Calculated properties

tetragonal NbYO4, uniaxially strained by +1.5% along [001]
functional: DFT-r2SCAN
lowest optical phonon frequency at Γ (imaginary shown as negative): 105.4 cm⁻¹
average high-frequency dielectric constant: 4.390
isotropically averaged refractive index n(λ → ∞): 2.095
birefringence n∥ − n⊥ relative to the optic axis: -0.061

Al4CuIr [P4/mcc]
functional: PET-MAD-S 1.6 (machine-learned potential)
lowest optical phonon frequency at Γ (imaginary shown as negative): -46.20 cm⁻¹

KRhSe2 [P-3m1], on the lattice of KRhS2
functional: DFT-r2SCAN
lowest optical phonon frequency at Γ (imaginary shown as negative): 135.8 cm⁻¹

In2ScGaN4 [Cmmm]
functional: DFT-HSE06
lowest optical phonon frequency at Γ (imaginary shown as negative): -53.78 cm⁻¹

SnRuTaLi [F-43m]
functional: PET-MAD-S 1.6+D3(BJ) (machine-learned potential)
lowest optical phonon frequency at Γ (imaginary shown as negative): 162.6 cm⁻¹
orientation-averaged phonon thermal conductivity at room temperature: 13.81 W m-1 K-1
lattice thermal conductivity (κxx + κyy + κzz)/3 at room temperature with one isotope per element: 14.23 W m-1 K-1

SnTiHf [I4mm]
functional: DFT-PBEsol
lowest optical phonon frequency at Γ (imaginary shown as negative): 147.8 cm⁻¹
ab-plane electron-phonon resistivity at room temperature: 75.53 μΩ·cm
phonon-limited resistivity along the c axis at room temperature: 38.62 μΩ·cm
EPC constant λ: 0.319
electronic mean free path ℓ at room temperature: 6.172 nm

Al2PSb [Pmc2_1], +0.5% (001) biaxial strain
functional: DFT-r2SCAN
lowest optical phonon frequency at Γ (imaginary shown as negative): 58.74 cm⁻¹
orientation-averaged phonon thermal conductivity at room temperature: 31.38 W m-1 K-1
lattice thermal conductivity (κxx + κyy + κzz)/3 at room temperature with one isotope per element: 31.90 W m-1 K-1

In3VZr2 [R-3m], in the Zr2VAl3 lattice
functional: PET-OMat-S (machine-learned potential)
lowest optical phonon frequency at Γ (imaginary shown as negative): 30.99 cm⁻¹

TiNi5 [Cmmm], -1% uniaxial strain along [001]
functional: DFT-r2SCAN
lowest optical phonon frequency at Γ (imaginary shown as negative): 179.9 cm⁻¹

CdPbS2 [Amm2]
functional: rVV10
lowest optical phonon frequency at Γ (imaginary shown as negative): -41.34 cm⁻¹

InAgAu2Cu [P3m1]
functional: PET-OMat-S (machine-learned potential)
lowest optical phonon frequency at Γ (imaginary shown as negative): 42.80 cm⁻¹

AgBiO2 [R-3m]
functional: DFT-r2SCAN
lowest optical phonon frequency at Γ (imaginary shown as negative): 13.26 cm⁻¹
average high-frequency dielectric constant: 5.993
isotropically averaged refractive index n(λ → ∞): 2.448
birefringence n∥ − n⊥ relative to the optic axis: -0.266

Pb4Mg3S7 [R-3m], uniaxially strained by +2.25% along [0001]
functional: PET-MAD-S 1.6 (machine-learned potential)
lowest optical phonon frequency at Γ (imaginary shown as negative): 29.33 cm⁻¹

Cu2Pt3Ba [P6/mmm]
functional: MACE-MPA-0 (machine-learned potential)
lowest optical phonon frequency at Γ (imaginary shown as negative): 74.57 cm⁻¹

Ir3VTi4 [I4/mmm]
functional: DFT-PBEsol
lowest optical phonon frequency at Γ (imaginary shown as negative): 128.3 cm⁻¹
ab-plane electron-phonon resistivity at room temperature: 29.61 μΩ·cm
phonon-limited resistivity along the c axis at room temperature: 41.50 μΩ·cm
EPC constant λ: 0.202
electronic mean free path ℓ at room temperature: 9.517 nm

2H graphite (C), uniaxially strained by -1% along [1-100]
functional: vdW-DF3-opt1
lowest optical phonon frequency at Γ (imaginary shown as negative): 48.24 cm⁻¹

SnLa3O [Pm-3m], -1.6% (001) biaxial strain
functional: SevenNet-0 (machine-learned potential)
lowest optical phonon frequency at Γ (imaginary shown as negative): 34.32 cm⁻¹

CuV2ZrN [P4/mmm], in the ZrTi2CuN lattice
functional: DFT-PBEsol
lowest optical phonon frequency at Γ (imaginary shown as negative): 81.03 cm⁻¹

ZrS2Br2 [C2/m], -1% (001) biaxial strain
functional: HSE06+D3
lowest optical phonon frequency at Γ (imaginary shown as negative): 60.74 cm⁻¹

Hf2Si [I4/mcm], uniaxially strained by +1% along [110]
functional: DFT-r2SCAN
lowest optical phonon frequency at Γ (imaginary shown as negative): 107.6 cm⁻¹

AlCdAsSe [R3m], in the ZnAlAsSe lattice
functional: DFT-PBEsol
lowest optical phonon frequency at Γ (imaginary shown as negative): 26.03 cm⁻¹

GaAgTe2 [R3m]
functional: PET-OMat-S (machine-learned potential)
lowest optical phonon frequency at Γ (imaginary shown as negative): 28.64 cm⁻¹

Ru3Zr5 [P4/mmm], in the Ti5Ru3 lattice
functional: DFT-r2SCAN
lowest optical phonon frequency at Γ (imaginary shown as negative): 87.17 cm⁻¹

RhScLa [P4/nmm]
functional: PET-MAD-S 1.6 (machine-learned potential)
remark: doubtful: it relaxed to a cell whose proportions differ from the given one's by over 8%
lowest optical phonon frequency at Γ (imaginary shown as negative): 37.82 cm⁻¹